Compound & Space group & Method & Calculated least direct gap [eV] & Calculated band gap with spin-orbit coupling [eV] \\
\hline
HgCrTeO6 & C2/c & HSE06 & 2.68 & 2.62 \\